Computed values

compound & space group & system & measured & theory & remark & result \\
\hline
Cu3PtAl12 & Im-3m & - & - & PET-OMat-S (machine-learned potential) & - & formation energy -0.14 eV/atom \\
Cd2SeTe & P3m1 & - & - & DFT-PBEsol & doubtful: it includes the strain energy of another functional's geometry & formation energy -0.44 eV/atom \\
CdSnSb2 & R3m & - & - & PET-OMat-S (machine-learned potential) & - & bulk modulus 35 GPa \\
PbGe & F-43m & (110) surface plane, thickness t = 4.6 Å & - & PET-OMAD-S (machine-learned potential) & - & surface energy 0.52 J/m2 \\
Sb2Te2Se & - & sheet & - & PBE+D3 & - & formation energy -0.06 eV/atom \\
alpha-quartz GeO2 & P3221 & (0001) surface, 5.8 Å film & bulk GeO2 (hexagonal, quartz type, P3121): band gap = 6.6 eV & HSE06@PBE & - & computed band gap 3.76 eV \\
ScZnInO4 & R3m & - & - & DFT-r2SCAN & doubtful: it includes the strain energy of another functional's geometry & formation energy -2.43 eV/atom \\
AlInGa4Se3S3 & Cm & - & - & PBEsol+D3(BJ) & doubtful: it includes the strain energy of another functional's geometry & formation energy -0.62 eV/atom \\
Cd4SeTe3 & Cm & (010) surface, 9.2 Å film & - & r2SCAN+D3(BJ) & doubtful: it includes the strain energy of another functional's geometry & surface energy 0.33 J/m2 \\
Ti2CN & P4/mmm & - & - & DFT-r2SCAN & - & density of states within about 0.2 eV of the Fermi level 0.296 states/eV per atom; mean Fermi velocity 6.387 10⁵ m/s \\
HfTiSi4 & Amm2 & (010) surface, 5.4 Å film & - & DFT-PBE & doubtful: it includes the strain energy of another functional's geometry & surface energy 1.99 J/m2 \\
L12 AuTi3 & - & (111) surface plane, thickness t = 13.9 Å & - & DFT-r2SCAN & - & density of states within about 0.2 eV of the Fermi level 1.459 states/eV per atom \\
WRuN & P4/nmm & (100) surface plane, thickness t = 4.2 Å & - & PET-OMat-S (machine-learned potential) & - & surface energy 2.14 J/m2 \\
Sn2SSe3 & Pc & nanosheet, 1-layer & - & rev-vdW-DF2 & - & computed smallest direct gap 0.852 eV \\
thortveitite (Sc2Si2O7) & C2/m & - & - & DFT (LDA) & - & formation energy -3.57 eV/atom \\
PdSe2 & Pa-3 & neutral Se-on-Pd antisite, 24-atom cell & - & DFT-PBE & - & density of states within about 0.4 eV of the Fermi level 0.550 states/eV per atom \\